Calculations on BaCaOsO6 (P312) with r²SCAN yield a quadrupole coupling size (Ca) of 1.86 MHz, a highest NQR line (Ca) of 0.399 MHz, a field gradient Vzz (O) of 2.81 ×10²¹ V/m², a field gradient's asymmetry (O) of 0.96, a quadrupole coupling size (O) of 1.74 MHz and a highest NQR line (O) of 0.464 MHz.
Calculations on Sr₂CuO₄ (I4/mmm, tetragonal) with r²SCAN yield a quadrupole coupling size (Cu) of 15.7 MHz and a highest NQR line (Cu) of 7.84 MHz.
With r²SCAN, we obtain for BaPdAl (P2₁3, cubic) a quadrupole coupling size (Pd) of 180 MHz, a highest NQR line (Pd) of 54.1 MHz, a field gradient Vzz (Al) of 3.31 ×10²¹ V/m², a field gradient's asymmetry (Al) of 0.00, a quadrupole coupling size (Al) of 11.7 MHz and a highest NQR line (Al) of 3.52 MHz.
With r²SCAN, we obtain for Cu₃AsO₄ (I4̄2m, tetragonal) a quadrupole coupling size (O) of 7.30 MHz and a highest NQR line (O) of 2.19 MHz.
With r2SCAN+rVV10, we obtain for KGePo₃ (P1̄, triclinic) a quadrupole coupling size (Ge) of 25.0 MHz and a highest NQR line (Ge) of 4.04 MHz.
Calculations on C10H11Br3N4NiO (P-1) with r2SCAN+rVV10 yield a quadrupole coupling size (O) of 9.12 MHz and a highest NQR line (O) of 2.55 MHz.
With r²SCAN, we obtain for Mn₂Rh₅GeB₂ (P4/mbm, tetragonal) a quadrupole coupling size (Ge) of 44.1 MHz, a highest NQR line (Ge) of 7.35 MHz, a field gradient Vzz (B) of 0.22 ×10²¹ V/m², a field gradient's asymmetry (B) of 0.52, a quadrupole coupling size (B) of 0.215 MHz and a highest NQR line (B) of 0.112 MHz.
With r²SCAN, we obtain for LaMg₂SnGe (I4mm, tetragonal) a quadrupole coupling size (Ge) of 46.9 MHz and a highest NQR line (Ge) of 7.82 MHz.